Relaxed structures from a DFT study of Ga on Al's site next to a vacancy of Al in AlN (P63mc)

They can include metastable forms, forms that only their symmetry keeps from distorting, and reference structures, such as a clean host or a free molecule. Many lattices were held, and may come from another functional. Learned potentials proposed many of the starting structures, and made any amorphous part.

A supercell with the defect (78 Al, 1 Ga and 80 N atoms, net moment 1 μB), relaxed in HSE06:
159
Lattice="-12.4285 0 0 6.2142 -5.3817 9.9579 -1.5536 13.4542 0" pbc="T T T"
Al -12.429 1.801 0.002
Al -9.316 1.804 0.001
Al -6.217 1.792 0
Al -10.876 4.488 0.001
Al -7.764 4.486 0.002
Al -6.212 7.175 0
Al -3.109 7.172 -0.001
Al -4.661 9.867 0.001
Al -6.215 12.554 0
Al -3.112 12.554 0.002
N -7.567 -0.78 1.829
N -10.875 9.608 1.813
N -4.654 -0.902 1.901
N -1.56 -0.902 1.904
N -11.072 -0.781 1.896
N -9.32 1.807 1.904
N -6.212 1.802 1.902
N -3.106 1.79 1.898
N -0.001 1.806 1.904
N -10.875 4.49 1.903
N -7.764 4.485 1.904
N -4.657 4.484 1.896
N -1.558 4.483 1.895
N -9.312 7.166 1.901
N -6.212 7.174 1.903
N -3.109 7.173 1.902
N -0.008 7.167 1.9
N -7.761 9.861 1.899
N -4.661 9.865 1.904
N -1.561 9.86 1.902
Al -7.776 0.943 2.526
Al -4.661 0.895 2.488
Al -1.55 0.896 2.49
Al -10.867 0.957 2.54
Al -9.321 3.602 2.494
Al -6.208 3.594 2.488
Al -3.107 3.583 2.484
Al -0.004 3.599 2.489
Al -10.875 6.283 2.491
Al -7.76 6.273 2.493
Al -4.659 6.274 2.487
Al -1.561 6.27 2.488
Al -9.272 8.948 2.524
Al -0.049 8.948 2.525
Al -6.207 8.964 2.493
Al -3.116 8.962 2.493
Al -7.735 11.632 2.526
Al -1.597 11.625 2.54
Al -4.662 11.658 2.497
N -6.208 -1.796 4.404
N -3.108 -1.791 4.394
N -0.013 -1.799 4.415
N -7.768 0.908 4.405
N -4.661 0.896 4.389
N -1.552 0.897 4.391
N 1.552 0.914 4.416
N -9.323 3.59 4.392
N -6.212 3.588 4.389
N -3.106 3.586 4.387
N -0.001 3.591 4.389
N -7.767 6.28 4.392
N -4.66 6.279 4.391
N -1.553 6.279 4.388
N 1.554 6.28 4.39
N -9.316 8.967 4.399
N -6.215 8.971 4.393
N -3.106 8.971 4.392
N -0.007 8.967 4.402
N -9.324 -1.788 4.516
Al -7.789 -0.906 4.968
Al -4.661 -0.895 4.989
Al -1.557 -0.894 4.993
Al 1.57 -0.904 4.969
Al -9.32 1.797 5
Al -6.211 1.793 4.983
Al -3.107 1.791 4.975
Al -0.004 1.799 4.99
Al -7.768 4.483 4.975
Al -4.659 4.482 4.973
Al -1.553 4.484 4.974
Al 1.553 4.486 4.981
Al -9.324 7.175 4.984
Al -6.214 7.176 4.978
Al -3.105 7.176 4.975
Al 0.002 7.174 4.983
Al -7.771 9.869 4.994
Al -4.66 9.87 4.978
Al -1.553 9.866 4.999
Al 1.553 9.892 4.969
N -6.216 -3.587 6.885
N -3.105 -3.584 6.874
N 0.002 -3.589 6.891
N 3.107 -3.607 6.89
N -7.753 -0.888 6.891
N -4.657 -0.897 6.887
N -1.558 -0.896 6.889
N 1.537 -0.887 6.892
N -6.21 1.793 6.88
N -3.106 1.788 6.874
N -0.004 1.799 6.887
N 3.107 1.796 6.894
N -7.77 4.48 6.87
N -4.659 4.48 6.875
N -1.551 4.483 6.871
N 1.554 4.485 6.881
N -9.323 7.173 6.879
N -6.213 7.175 6.881
N -3.104 7.176 6.876
N 0.002 7.172 6.879
Al 3.106 -1.793 7.426
Al -4.656 6.276 7.446
Al -6.215 -1.789 7.472
Al -3.107 -1.792 7.474
Al 0 -1.79 7.473
Al -7.765 0.895 7.472
Al -4.66 0.897 7.47
Al -1.553 0.897 7.472
Al 1.55 0.896 7.472
Al -6.219 3.584 7.454
Al -3.099 3.581 7.452
Al 0.001 3.59 7.47
Al 3.106 3.588 7.472
Al -7.773 6.273 7.455
Al -1.548 6.275 7.457
Al 1.554 6.279 7.47
Al -6.213 8.978 7.458
Al -3.108 8.975 7.462
Al 0.003 8.966 7.473
Al 3.106 8.967 7.473
N -4.655 -4.438 9.347
N -3.093 3.578 9.348
N -7.804 6.251 9.345
N -1.558 -4.48 9.357
N 1.55 -4.489 9.376
N 4.666 -4.489 9.377
N -6.213 -1.789 9.374
N -3.105 -1.786 9.374
N -0.002 -1.796 9.375
N 3.107 -1.796 9.353
N -4.659 0.902 9.372
N -1.551 0.897 9.372
N 1.552 0.898 9.374
N 4.66 0.9 9.373
N -6.222 3.585 9.35
N 0.002 3.588 9.372
N 3.103 3.585 9.373
N -4.62 6.252 9.356
N -1.545 6.271 9.353
N 1.551 6.277 9.37
Al 3.108 -3.586 9.95
Al 1.558 -0.902 9.947
Al 4.655 -0.899 9.946
Al -4.654 4.466 9.896
Ga -6.203 7.17 9.943
Al -3.095 7.175 9.913
Al -6.217 1.794 9.956
Al -3.103 1.792 9.956
Al -1.551 4.483 9.951
Al 4.656 4.475 9.955
